Computed values

1. GaHg2LiSe4 [I-42m]: HSE06+D3 calculated E_gap 1.5 eV
2. AgLi3Pb2Te4 [P3m1]: HSE06 calculated E_gap 1.7 eV
3. BeGa2O4 [R-3]: HSE06 calculated E_gap 5.0 eV
4. AlB2-type B2Mn: r²SCAN calculated E_gap 0.0 eV [experimental value: band gap 0 eV (a metal, no gap)]